First-principles data

compound	symmetry	case	method	remark	result
stannite Cu2HgSnSe4	I-42m	Ru substituting for Sn, 1 in 5	optB88-vdW	-	computed HOMO-LUMO gap 0.000 eV
In6 Pd6 Sr1	C2/m, monoclinic	neutral native palladium interstitial (Pd_i), 26-atom cell, from the pure elements	PET-OMat-S (machine-learned potential)	-	defect formation enthalpy ΔHf 0.67 eV
Mo1 Se3 Te1 Zr1	P3m1, trigonal	substitutional antimony impurity at the selenium site (Sb_Se) (site 2 of 3), 1 in 12	r2SCAN+rVV10	-	density of states within about 0.4 eV of the Fermi energy 0.478 states/eV per atom
In1 Mg2 N1	R-3m, rhombohedral	-	HSE06	doubtful: it includes the strain energy of another functional's geometry	E_f -0.48 eV per atom
S9 Ta1 Te1 W4	R3m, rhombohedral	neutral fluorine at an interstitial site (F_i), 45-atom cell, from the pure elements	rev-vdW-DF2	doubtful: it includes the strain energy of another functional's geometry	defect formation enthalpy ΔHf -1.09 eV
Ag5 Au4 In1 Sn2	P3m1, trigonal	-	r2SCAN+SOC	-	density of states within about 0.4 eV of the Fermi energy 0.299 states/eV per atom
Ga2 In1 Se2 Te1	Cm, monoclinic	nanosheet, 1 layer	rVV10	-	E_f -0.36 eV per atom
MgSc4C2S	P-6m2	neutral S vacancy, 32-atom cell	r2SCAN	-	average nearest-neighbor outward relaxation at the defect site 0.011 Å; maximum host-atom displacement Δr_max 0.025 Å
Ba3 Li1 O9 Ta2	P-3m1, trigonal	substitutional niobium impurity at the tantalum site (Nb_Ta), 1 in 6	r2SCAN	-	lattice constant a 5.809 Å; lattice constant c 7.195 Å; ⟨d⟩ from the doped site to its 6 NNs 2.010 Å; lattice volume change on a per-atom basis 0.054 %
Al1 Mg2 Pd1	P63/mmc, hexagonal	(11-20) surface, 10.9 Å film	EAM (force field)	-	specific surface energy 0.78 J m-2
GaAlS2Se	Cm	neutral S vacancy (2-fold site), 30-atom cell, from the pure elements	LDA	doubtful: it includes the strain energy of another functional's geometry	defect formation enthalpy ΔHf 2.15 eV
Cr1 N1	I4/mmm, tetragonal	substitutional titanium impurity at the chromium site (Ti_Cr), 1 in 16	M11	doubtful: the moment doesn't fit the electron count, so bands are partly filled on this k-mesh	computed largest spacing between adjacent energy levels near the Fermi level 1.780 eV; computed HOMO-LUMO gap 0.000 eV; net magnetic moment of the simulation cell (spin only) 3 Bohr magnetons; largest single-site spin moment (m_max) 2.961 Bohr magnetons
Ag1 Mo6	Fmmm, orthorhombic	(010) surface, 10.9 Å film	PBEsol	-	computed band gap Eg 0.00 eV
Cd2 Mg1 Se6 Zn3	Cm, monoclinic	substitutional gallium impurity at the cadmium site (Ga_Cd) (site 2 of 2), 1 in 6	r2SCAN	-	lattice constant a 15.45 Å; lattice constant b 4.122 Å; lattice constant c 9.845 Å; ⟨d⟩ from the doped site to its 4 NNs 2.579 Å; lattice volume change on a per-atom basis -0.136 %
Fe1 Nb14 W1	P4/mmm, tetragonal	neutral niobium vacancy defect (v_Nb) (site 1 of 5), 32-atom cell	PBEsol	-	density of states within about 0.4 eV of the Fermi energy 1.147 states/eV per atom
Ag1 Au2 In1 Mg2 Y3	Amm2, orthorhombic	-	r2SCAN	-	V/N 22.9 Å³/atom
Au1 Mg2 Rh1	Fm-3m, cubic	substitutional copper impurity at the rhodium site (Cu_Rh), 1 in 8	r2SCAN	-	density of states within about 0.4 eV of the Fermi energy 0.382 states/eV per atom
Ca3Bi2Sb	P63/mcm	(10-10) surface, 14.3 Å film	PBEsol	doubtful	work function φ 3.80 eV
Ag3InGa3	P63/mmc	-	PBEsol	-	density of states within about 0.4 eV of the Fermi energy 0.406 states/eV per atom
Ac1 Na1 Pb2 S4	I4/mmm, tetragonal	(100) surface, 14.8 Å film	r2SCAN	-	ionization energy 4.43 eV
Zr3CuAl3Ge2	P-62m	neutral Al vacancy, 27-atom cell	r2SCAN+SOC	-	density of states within about 0.4 eV of the Fermi energy 0.474 states/eV per atom
TaRu5Si4	P4/mmm	(110) surface, 4.1 Å film	HSE06	-	density of states within about 0.2 eV of the Fermi energy 0.571 states/eV per atom
Rh4 Sc4 Y5	I4/m, tetragonal	(101) surface, 11.8 Å film	PBEsol	-	density of states within about 0.2 eV of the Fermi energy 0.968 states/eV per atom
NiAs-type AlAs	P63/mmc	Si substituting for Al, 1 in 18	HSE06	-	density of states within about 0.4 eV of the Fermi energy 0.131 states/eV per atom
C5 Nb2 Ti3	C2/m, monoclinic	(100) surface, 17.8 Å film	HSE06	-	computed band gap Eg 0.00 eV
α-CuInSe2	-	substitutional bromine impurity at the selenium site (Br_Se), 1 in 16	MACE-MPA-0 (machine-learned potential)	-	substitutional energy 0.33 eV
Cr4 Cu1 In1 S8	F-43m, cubic	substitutional phosphorus impurity at the sulfur site (P_S) (next to 3 Cr and 1 In), 1 in 16	r2SCAN	-	net magnetic moment of the simulation cell (spin only) 23 Bohr magnetons; largest single-site spin moment (m_max) 2.909 Bohr magnetons
Ta6 Zn7	R-3m, rhombohedral	substitutional aluminum impurity at the zinc site (Al_Zn) (6-fold site), 3.57% Al	r2SCAN	-	lattice constant a 5.016 Å; lattice constant c 27.34 Å; ⟨d⟩ from the doped site to its 6 NNs 2.551 Å; lattice volume change on a per-atom basis 0.116 %
InGa6N4Sb3	Cm	-	r2SCAN	-	V/N 18.3 Å³/atom
Au1 Bi1	-	slab model of the (001) surface, about 12 Å thick, with Cu for the outermost Au	HSE12s+SOC	-	work function φ 4.30 eV
ThCr2Si2-type SrRh2As2	-	substitutional lead impurity at the arsenic site (Pb_As), 1 in 10	PBEsol	-	density of states within about 0.4 eV of the Fermi energy 0.635 states/eV per atom
TiNi8	I4/mmm	(100) surface, 14.9 Å film	PBEsol	-	work function φ 4.78 eV